Simulation summary

Q: What does DFT-r2SCAN give for Sr2Pt4P3 (strontium platinum phosphide) (I-4m2, tetragonal)?
A: The position of the reflectivity dip is 480 nm and the reflectance R(λ_dip) is 35 %.

Q: What does r2SCAN+U give for NaAgNpCl6 (sodium silver neptunium chloride) (P-31c, trigonal)?
A: The average Bader volume of Na is 9.1 Å3, the average Bader volume of Ag is 20.2 Å3, the average Bader volume of Np is 18.4 Å3 and the average Bader volume of Cl is 32.1 Å3.

Q: What does DFT-r2SCAN give for intermetallic CaPt2In2 (P2_1/m, monoclinic)?
A: The ε2^inter(3 eV) is 8.4 and the ε2^inter(5 eV) is 4.9.

Task: estimate the r2SCAN+rVV10 result for La6IrSe5 (lanthanum iridium selenide) (C2/m, monoclinic).
Answer: mean atoms-in-molecules (AIM) charge on La 1.57 e, mean atoms-in-molecules (AIM) charge on Ir -2.24 e and mean atoms-in-molecules (AIM) charge on Se -1.44 e

Q: What does r2SCAN+rVV10 give for BiYbBa2Na3Sb2 (Amm2, orthorhombic)?
A: The formation energy from the elements is -0.96 eV per atom.

Q: What does r2SCAN+U give for NiMn3Cr2P6O24 (P1, triclinic)?
A: The m*_DOS (electrons) is 6.2 m0, the effective conduction band density of states (300 K) is 3.9e+20 cm⁻³, the splitting between the lowest CB and the next like-spin CB is 0.01 eV, the energy of the opposite-spin conduction band minimum above the CBM is 0.61 eV, the mh is 3.2 m0 and the hole density-of-states effective mass is 2.5 m0.

Q: What does r2SCAN+U give for FeAl2SnO6 (P1)?
A: The hole mass 19° off the bc-plane normal is 25 m0 and the hole effective mass at 3° from the b axis is 32 m0.

Task: estimate the DFT-r2SCAN result for YAB (yttrium aluminium borate).
Answer: me* in the ab plane 9.5 m0 and electron mass parallel to the c-axis 1.9 m0

Q: What does r2SCAN+U+rVV10 give for TiGeO3 (R-3, rhombohedral)?
A: The Pugh ratio (K/G) is 1.69, the longitudinal wave velocity is 4.66 km s⁻¹, the shear-wave speed cs is 2.68 km s⁻¹, the mean sound speed is 2.98 km s⁻¹, the Debye temperature (ΘD) is 369 K and the minimum lattice thermal conductivity is 0.97 W/(m K).

Q: What does DFT-r2SCAN give for Sc4Pt7Si2 (scandium platinum silicide) (Pbam, orthorhombic)?
A: The average Bader volume of Sc is 10.0 Å3, the average Bader volume of Pt is 21.5 Å3 and the average Bader volume of Si is 10.0 Å3.

Task: estimate the DFT-r2SCAN result for intermetallic Sr4Rh3Zn (Pmm2, orthorhombic).
Answer: mean atoms-in-molecules (AIM) charge on Sr 1.26 e, mean atoms-in-molecules (AIM) charge on Rh -1.43 e and mean atoms-in-molecules (AIM) charge on Zn -0.72 e

Task: estimate the DFT-r2SCAN result for La2FeRuSi4 (lanthanum iron ruthenium silicide) (Amm2, orthorhombic).
Answer: elastic stiffness constant C44 87.1 GPa, elastic stiffness constant C55 77.4 GPa and elastic stiffness constant C66 72.2 GPa